Simulation summary

Task: estimate the LDA result for the (010) surface of orthorhombic magnesium zinc oxide (Mg4ZnO5) (Immm) (8.4 Å film).
Answer: ionisation energy 5.14 eV